Q: What does PBEsol-1/2 give for monoclinic BaTi2O5 [C2/m, no. 12]?
A: The excess of the least direct gap over the band gap in PBEsol-1/2 is 0.50 eV.